adsorbate-free Si(001)-(2×1), reaction SiH2Cl2(g) → SiHCl2* + H* (dissociative adsorption; SiHCl2 goes to the Ge atom and H to the Si atom) at the two atoms of one dimer (bare Si and bare Ge), 2.36 nm² supercell
functional: r2SCAN+rVV10
remark: not checked against measurements
E_ads before reaction (negative = bound): -0.51 eV
product energy referenced to the separated reactants: -2.06 eV

clean strained Si(001)-(2×1), ε∥ = −1.5%, reaction Ge2H6(g) → GeH3* + GeH3* (dissociative adsorption; the two halves go to facing atoms of two dimer rows) at whichever two nearby dimer atoms give the lowest path (bare Si and bare Si), 2.29 nm² supercell
functional: r2SCAN+rVV10
remark: not checked against measurements
E_ads before reaction (negative = bound): -0.68 eV
reaction energy for the lowest-energy site found, from separated reactants to product: -2.54 eV

H-terminated AlN(0001), reaction GeH4(g) + H* → GeH3* + H2(g) (exchange with a surface group; the molecule's H atom bonds to the surface group's H atom, and the rest of the molecule stays on the surface) at a surface Al atom, three out of four top-layer atoms carry H, 1.00 nm² simulation cell
functional: rev-vdW-DF2//r2SCAN+rVV10
remark: not checked against measurements
E_ads before reaction (negative = bound): -0.89 eV
overall reaction energy, from separated reactants to separated products: -0.77 eV
reaction energy excluding product desorption (separated reactants to adsorbed products): -1.11 eV
desorption energy E_des (gaseous product): 0.33 eV

OH-functionalized amorphous SiO2 at 4.1 OH/nm², etch step (*O)SiF3 + FNO(g) → *ONO + SiF4(g) (FNO breaking the last Si-O back bond; once the site has reacted with 2 HF), initial d(Si-F) = 1.56, 1.57, 1.57 Å and d(Si-O) = 1.60 Å at the reacting Si, 1.60 Å bond broken, cell area 1.45 nm²
functional: HSE06-D3(BJ)//r2SCAN+rVV10 with a CCSD(T) cluster correction
remark: not checked against measurements; one patch of a glass that a learned potential made; one site of one small amorphous model; the surface is metastable, as it has a lower form
adsorption energy E_ads before reaction (negative = exothermic): -0.36 eV
energy of the separated products relative to the separated reactants: -0.01 eV
final-state energy relative to the separated reactants (products still adsorbed): -0.13 eV
desorption energy E_des of the volatile product: 0.13 eV

H-covered 4H-SiC(000-1) with bilayer steps, apart from the reacting sites, reaction NH3(g) → NH2* + H* (dissociative adsorption; NH2 goes to the Si atom and H to the C atom) at an atom of a step's edge and the lower terrace's nearest (bare Si and bare C), 2.62 nm² supercell
functional: HSE06-D3(BJ)//r2SCAN+rVV10
remark: not checked against measurements
E_ads before reaction (negative = bound): -0.21 eV
product energy referenced to the separated reactants: -4.12 eV

amorphous Si3N4 with 4.3 NH2 and 4.3 NH per nm², etch step (*N)3SiF + H2O(g) → (*N)2SiF(OH) + *NH (H2O breaking the Si-N back bond), Si site, starting bonds (Å): F 1.59, N 1.73, N 1.76, N 1.78, cell 1.16 nm²
functional: ωB97M-V//r2SCAN+rVV10
remark: not checked against measurements; one patch of a glass that a learned potential made; one site of one small amorphous model; the surface is metastable, as it has a lower form
E_ads before reaction (negative = bound): -0.60 eV

fluorinated (-111)-oriented slab of monoclinic HfO2 with 18.3 × 10¹⁴ fluorine atoms per cm², ligand transfer F* + SiCl2(CH3)2 → Cl* + SiFCl(CH3)2, which hands Cl to a top Hf atom (originally bonded to 5 F and 3 O), 1.31 nm² supercell
functional: rev-vdW-DF2//r2SCAN+rVV10
remark: not checked against measurements; the starting site has a lower form; the surface is metastable, as it has a lower form
E_ads before reaction (negative = bound): -0.44 eV
E(adsorbed products) − E(separated reactants): 0.84 eV

bare α-Al2O3(0001), reaction Hf(NEtMe)4 → Hf(NEtMe)3* + NEtMe* (dissociative adsorption), 1.37 nm² cell
functional: RPBE//r2SCAN+rVV10
remark: not checked against measurements
E_ads before reaction (negative = bound): -2.35 eV
product energy referenced to the separated reactants: -2.15 eV
reaction energy for the lowest-energy site found, from separated reactants to product: -2.95 eV

otherwise H-covered Ge(110), reaction GeH3CH3(g) → GeH2CH3* + H* (dissociative adsorption) at two bonded surface atoms (bare Ge and bare Ge), 1.36 nm² cell
functional: RPBE//r2SCAN+rVV10
remark: not checked against measurements
E_ads before reaction (negative = bound): 0.16 eV
product energy referenced to the separated reactants: -0.78 eV